Calculated properties

When Ba2AuAl6Si4 (R-3m) is calculated with r2SCAN, the reflectance (450 nm) is 47 %, the reflectance (550 nm) is 43 %, the reflectance (633 nm) is 42 % and the reflectance (650 nm) is 41 %. We ran r2SCAN on LaNiAl<sub>6</sub> (P4/mmm, #123) and found that its reflectance (450 nm) is 58 %, its reflectance (550 nm) is 56 %, its reflectance (633 nm) is 56 % and its reflectance (650 nm) is 56 %. When MgCu (R-3m, #166) is calculated with r2SCAN, the reflectance (450 nm) is 64 %, the reflectance (550 nm) is 72 %, the reflectance (633 nm) is 77 % and the reflectance (650 nm) is 77 %. We ran r2SCAN on Y12Cu6Al (Im-3) and found that its reflectance (450 nm) is 52 %, its reflectance (550 nm) is 54 %, its reflectance (633 nm) is 53 % and its reflectance (650 nm) is 54 %.